DFT results

VC in Fm-3m, on the lattice of NbC / DFT-r2SCAN (remark: doubtful: the cells may be in different spin or electronic states, so their differences needn't come from the stated change) / DOS near EF (about ±0.2 eV): 0.809 states/eV per atom / average Fermi velocity: 3.338 10⁵ m/s
Ge2InSbTe5 in P3m1, no. 156, -0.8% uniaxial strain along [1-100] / rev-vdW-DF2 / DOS near EF (about ±0.2 eV): 0.330 states/eV per atom / strain energy: 0.295 meV per atom / uniaxial stress (tension positive): -0.362 GPa